First-principles data

r²SCAN run on rhombohedral Bi1 F6 K3 in R3 finished: formation energy = -2.84 eV/atom